Simulation summary

According to SevenNet-0 (machine-learned potential), NiFeTe₂ in P-3m1 has a second-order elastic constant C11 of 116.1 GPa, a second-order elastic constant C12 of 74.68 GPa, a second-order elastic constant C13 of 66.60 GPa, a second-order elastic constant C33 of 158.4 GPa and a second-order elastic constant C44 of 6.67 GPa. According to SevenNet-l3i5 (machine-learned potential), TiPtN₂ in R-3m (remark: doubtful: it relaxed to a cell whose proportions differ from the given one's by over 8%) has a second-order elastic constant C11 of 378.6 GPa, a second-order elastic constant C12 of 272.1 GPa, a second-order elastic constant C13 of 284.7 GPa, a second-order elastic constant C33 of 510.3 GPa and a second-order elastic constant C44 of -301.8 GPa.